Simulation summary

When an O atom (bonded to 3 In and 1 Ga; 2.81 Å from the defect) at an O vacancy holding one H (charge -1; as H on metal; the missing O was bonded to 2 Ga and 1 Zn; nearest metals Ga at 1.9 Å, Zn at 2.5 Å, Ga at 2.9 Å, Ga at 3.1 Å and In at 3.6 Å) in InGaZnO4 (amorphous) is calculated with HSE06 on r²SCAN geometries (remark: such values missed their lab check; a learned potential made the glass; metals trap two of the electrons, and in HSE06 such forms are almost never as stable as charge +1; includes a lasting rearrangement of the glass), the ¹⁷O QCC (C_Q) is -2.82 MHz.